YTiInAl [P4mm, tetragonal]; hybrid DFT (HSE06) (remark: not the ground state); magnetic moment 0.3 μB per atom